Calculated properties

According to HSE, AlHgAu2Sc4 [C2/m] has a density of states within about 0.4 eV of the Fermi level of 0.509 states/eV per atom.
At the r²SCAN level, Zr2CoZn [P4/mmm] shows a density of states within about 0.4 eV of the Fermi level of 0.633 states/eV per atom and a largest spin moment on one atom of 1.587 μB.
According to HSE12, a neutral Nb antisite on the Ga site in Ga2MoNb2 [P4/mbm] (30-atom cell) has a density of states within about 0.4 eV of the Fermi level of 0.318 states/eV per atom.
At the GGA-PBEsol level, a Hf substitutional on Zr in InZrSeS [R3m] (1 in 7) (remark: doubtful: the cells may differ in a second way, such as a distortion that only some of them made, so their differences needn't come from the stated change) shows a density of states within about 0.4 eV of the Fermi level of 0.399 states/eV per atom.
At the r²SCAN level, a Nb substitutional on vanadium in V2UO6 [P-31m] (25% Nb) (remark: doubtful) shows a density of states within about 0.4 eV of the Fermi level of 0.265 states/eV per atom and a spin polarisation near the Fermi level of 99.18 %.
According to r²SCAN, NiPdCo4Fe6 [P2/m] has a density of states within about 0.4 eV of the Fermi level of 0.672 states/eV per atom, a spin polarisation near the Fermi level of -62.51 % and a largest spin moment on one atom of 3.106 μB.
According to HSE, SnCaBaSb2 [C2] has a density of states within about 0.4 eV of the Fermi level of 0.303 states/eV per atom.
According to HSE, a Pb substitutional on Al in AlRh3 [I4/mmm] (1 in 8) has a density of states within about 0.4 eV of the Fermi level of 0.496 states/eV per atom.
According to r²SCAN, a Sc substitutional on Hf in Hf2Ge [I4/mcm] (1 in 16) has a density of states within about 0.4 eV of the Fermi level of 0.450 states/eV per atom.
According to r²SCAN, an Al substitutional on Ge in Co7Ti4Ge6 [Im-3m] (1 in 12) has a density of states within about 0.4 eV of the Fermi level of 0.669 states/eV per atom.
According to GGA-PBEsol, Nb substituting for Zr (site 3 of 4) in HfZr4CN4 [I4mm] (1 in 20) has a density of states within about 0.4 eV of the Fermi level of 0.284 states/eV per atom.
At the r2SCAN+SOC level, SnZnNbTi [Pmmm] shows a density of states within about 0.4 eV of the Fermi level of 0.480 states/eV per atom.
According to HSE12s, SnGe11 [Pm] has a density of states within about 0.4 eV of the Fermi level of 0.016 states/eV per atom.
According to HSE, Ni4CuIn [F-43m] (remark: not the ground state; doubtful) has a density of states within about 0.4 eV of the Fermi level of 0.615 states/eV per atom.
At the r2SCAN+rVV10 level, a neutral Hf antisite on the Cr site in Cr2ZrHf2N5 [R-3m] (40-atom cell) shows a density of states within about 0.4 eV of the Fermi level of 0.291 states/eV per atom, a spin polarisation near the Fermi level of 3.09 %, a net spin moment of the cell of 18.56 μB and a largest spin moment on one atom of 2.571 μB.
At the HSE level, a Zn substitutional on Ga in GaNi2La2 [C2/c] (1 in 6) shows a density of states within about 0.4 eV of the Fermi level of 0.523 states/eV per atom.